Q: What does HSE06 hybrid DFT give for the H_i^{0} defect in AlInCaF6 in P312 (27-site supercell, all Δμ = 0 relative to the elemental phases)?
A: The defect formation energy is 1.8 eV.

Task: estimate the r2SCAN meta-GGA result for the Va_Cu^{0} defect in CuAgPt2Sc4 in R-3m (32-site supercell, all Δμ = 0 relative to the elemental phases).
Answer: defect formation energy 0.5 eV

Task: estimate the r²SCAN+D3(BJ) result for the Va_Zr^{0} defect (site 1 of 2) in NbZr4C5 in R-3m (30-site supercell, all Δμ = 0 relative to the elemental phases).
Answer: defect formation energy 8.6 eV

Q: What does DFT (PBEsol) give for the F_i^{0} defect in AgRbSiF6 in P312 (27-site supercell, all Δμ = 0 relative to the elemental phases)?
A: The defect formation energy is -1.3 eV.

Q: What does DFT (PBEsol) give for a neutral Ga vacancy (site 1 of 3) in In2Ga3Al2Sb7 in Imm2 (28-atom cell, from the pure elements) (remark: doubtful)?
A: The defect formation energy is 2.0 eV.

Task: estimate the DFT (PBEsol) result for the Va_Ag^{0} defect (site 1 of 2) in Ag3CrS4 in I-42m (32-site supercell, all Δμ = 0 relative to the elemental phases).
Answer: defect formation energy 0.5 eV

Task: estimate the DFT (PBEsol) result for the N_i^{0} defect in ZrLaN2 in R-3m (28-site supercell, all Δμ = 0 relative to the elemental phases).
Answer: defect formation energy 1.9 eV

Q: What does SevenNet-l3i5 (machine-learned potential) give for the Va_Mo^{0} defect (site 1 of 2) in Mo2TiSe6 in P3m1 (36-site supercell, all Δμ = 0 relative to the elemental phases) (remark: doubtful: it includes the strain energy of another functional's geometry)?
A: The defect formation energy is 3.6 eV.

Task: estimate the r2SCAN meta-GGA result for a neutral Y vacancy in Y2Ge3 in Immm (25-atom cell, Y-rich) (remark: doubtful: it includes the strain energy of another functional's geometry).
Answer: defect formation energy 4.0 eV

Task: estimate the DFT (PBEsol) result for the Va_Ru^{0} defect in RuMoNb2 in Fm-3m (32-site supercell, all Δμ = 0 relative to the elemental phases).
Answer: defect formation energy 3.0 eV

Q: What does PET-OMat-S (machine-learned potential) give for the Va_In^{0} defect in InCu2Pd in P4/mmm (32-site supercell, all Δμ = 0 relative to the elemental phases)?
A: The defect formation energy is 1.6 eV.

Task: estimate the vdW-DF2 result for the Va_Ge^{0} defect (site 4 of 5) in Sn2Ge5C in Pm (32-site supercell, all Δμ = 0 relative to the elemental phases) (remark: doubtful: it includes the strain energy of another functional's geometry).
Answer: defect formation energy -1.3 eV